Computed values

[DFT-PBE] magnesium titanate (space group I4/mcm, No. 140), at 4 GPa: a-axis length = 5.267 Å, unit-cell parameter c = 7.509 Å, mass density = 3.831 g/cm^3, average nearest-neighbor distance ⟨dNN⟩ = 1.986 Å, shortest center-to-vertex distance in the O coordination polyhedron = 1.877 Å, maximum first-shell bond length around oxygen = 1.963 Å; vs observed: MgTiO3 (R-3) at ambient pressure: density 3.85 g/cm³
[revPBE+D3(BJ)] SnSi₂O₆ (space group C2, No. 5): average volume per atom = 13.4 Å³/atom
[HSE06@PBE] NaLiSbNbS6 (space group R3), +1.5% uniaxial strain along [0001]: computed minimum vertical band gap = 1.368 eV
[PET-OMAD-S (machine-learned potential)] ordered Sn₀.₅Si₀.₅O₂ (space group Cmmm, No. 65), +0.5% biaxial strain in the (001) plane: E_strain = 0.634 meV atom⁻¹, mean in-plane stress (negative in compression) = 2.022 GPa
[PET-OMAD-S (machine-learned potential)] ordered Sn₀.₂₅Ge₀.₇₅ (space group P-3m1, No. 164): average volume per atom = 25.6 Å³/atom
[DFT-PBE] PtCdPb (space group P-42m, No. 111): density of states within about 0.4 eV of the Fermi energy = 0.442 states/eV per atom
[MACE-MPA-0 (machine-learned potential)] Cu₂ReMoO₆ (space group R-3, No. 148): bulk modulus = 166 GPa
[RPBE] GaAlCO (space group P3m1), at 20 GPa (remark: doubtful: the average over energy may be far from the value at the Fermi level itself, and can even change the other way): density of states within about 0.2 eV of the Fermi energy = 0.092 states/eV per atom